- ZrTi2Nb2N5 (110) (I4mm), 4.4 Å film: HSEsol (remark: doubtful: it includes the strain energy of another functional's geometry) surface formation energy 1.57 J/m^2
- PtPdAgB (11-20) (R3m), 4.6 Å film: r2SCAN+SOC vacuum work function 4.66 eV
- BaGaAlSe4 (P4/nbm): DD-r2SCANH calculated electronic band gap 3.43 eV
- UFe6Ge6 (P6/mmm), Si substituting for Ge (site 3 of 3), 16.7% Si: PBEsol+SOC DOS near EF (about ±0.4 eV) 1.281 states/eV per atom, total spin moment ms of the cell 8.031 μ_B, maximum atom-resolved spin moment 1.352 μ_B, maximum on-site orbital magnetic moment (absolute value) 0.498 μ_B
- Ca2Al3 (100) (Fdd2), 12.7 Å film: PBEsol surface formation energy 0.99 J/m^2
- YVO4 (Cmcm), Hf substituting for Y, 1 in 6: r2SCAN calculated maximum gap around the Fermi energy 3.468 eV, calculated energy gap between occupied and unoccupied states 0.000 eV; vs experiment: undoped YVO4 (I41/amd): optical gap 4.0 eV (approximate absorption edge)
- Ba4LaO5 (I4), (100) surface, 8.5 Å film: r2SCAN DOS near EF (about ±0.2 eV) 0.208 states/eV per atom
- Mo2CSi (P-6m2), Nb substituting for Mo, 1 in 18: r2SCAN energy of substitution -0.31 eV